[HSE] GaAg2Y2 [Cmmm, orthorhombic]: volume = 23 Å³/atom